Computed values

formula, symmetry, functional, remark, result, observed
Cs2LiTaO4, Cmc21, r2SCANh, without LO-TO splitting, maximum zone-center phonon frequency (no LO-TO splitting) 884 cm^-1, -
ZnB3As3Se, "R3m, No. 160", r²SCAN, -, B_0 107 GPa, -
cubic GeTe, Fm-3m, HSEsol, without LO-TO splitting, maximum zone-center phonon frequency (no LO-TO splitting) -118 cm^-1, "GeTe (rhombohedral, R3m): highest zone-centre phonon 140 cm⁻¹ (A1 mode, Raman)"
(100) Zr4Pd2N surface, "Fd-3m, No. 227", r²SCAN, -, E_surf 2.06 J/m^2, -
VRuRh6Ir, Fmm2, r²SCAN, -, volume per atom 13.7 Å³ per atom, -
VRe2B, "Cmcm, No. 63", r²SCAN, -, magnetic moment per atom 0.00 μB/atom, -
In6ReO12, "R-3, No. 148", "r2SCAN with the gap of HSE06, with independent particles", -, film k at 248 nm 1.15; film RI at 248 nm 2.05, -
Nb2O3F3, C2/c, r²SCAN, the magnetic order is undecided, magnetic moment per atom 0.10 μB/atom, -
Hf2IrPtSnBi, "Pmm2, No. 25", r²SCAN, -, B_0 150 GPa, -
ordered RbGa0.5Al0.5Sn2, "Cc, No. 9", Boltzmann equation in r2SCAN, -, average phonon linewidth-to-frequency ratio at room temperature from the Boltzmann transport equation with r2SCAN 8.61 %, -
scheelite-type lithium scandium tetrafluoride, -, r²SCAN, -, mass density 3.42 g cm⁻³; energy relative to competing phases -9 meV per atom; atomization energy per atom 5.42 eV atom⁻¹, -
LaP, P63/mmc, r²SCAN, -, formation energy from the elements -1.71 eV atom⁻¹, "LaP (NaCl type, Fm-3m): formation enthalpy -72.2 kcal/mol, or -1.57 eV/atom"